DFT results

crystal & space group & system & functional & remark & result \\
\hline
cubic RuSi & Pm-3m & Cu dissolved, chemical potentials bounded by the elemental phases or spontaneous vacancy formation, competing compounds not considered & RPBE on r2SCAN geometries & not checked against measurements & Q_int (equilibrium, Ru-rich, from the most stable site) 6.23 eV; Q_int (equilibrium, Si-rich, from the most stable site) 5.76 eV \\
trigonal Ta2C & P-3m1 & Au dissolved, chemical potentials bounded by the elemental phases or spontaneous vacancy formation, competing compounds not considered & optB86b-vdW on r2SCAN geometries & not checked against measurements & Q_int (equilibrium, Ta-rich, from the most stable site) 6.68 eV; Q_int (equilibrium, C-rich, from the most stable site) 7.67 eV \\
orthorhombic NiSi & Pnma & V dissolved, chemical potentials bounded by the elemental phases or spontaneous vacancy formation, competing compounds not considered & PBEsol on r2SCAN geometries & not checked against measurements & Q_int (equilibrium, Ni-rich, from the most stable site) 3.54 eV; Q_int (equilibrium, Si-rich, from the most stable site) 4.14 eV \\
hexagonal TaN & P-62m & Cd dissolved, chemical potentials bounded by the elemental phases or spontaneous vacancy formation, competing compounds not considered & optB86b-vdW on r2SCAN geometries & not checked against measurements; may not be converged with the cell's size; this route is in doubt & Q_int (equilibrium, Ta-rich, from the most stable site) 9.57 eV; Q_int (equilibrium, N-rich, from the most stable site) 12.25 eV \\
orthorhombic Ni2Si & Pnma & Re dissolved, chemical potentials bounded by the elemental phases or spontaneous vacancy formation, competing compounds not considered & RPBE on r2SCAN geometries & not checked against measurements; this route is in doubt & Q_int (equilibrium, Ni-rich, from the most stable site) 4.48 eV; Q_int (equilibrium, Si-rich, from the most stable site) 5.25 eV \\